1. orthorhombic BiSr₂Ba₂SbTe [No. 19], light: sun, lifetime: 1, gap: HSE06, bands: semilocal: HSE06, with r2SCAN's spin-orbit correction computed absorber band gap in the cell 1.41 eV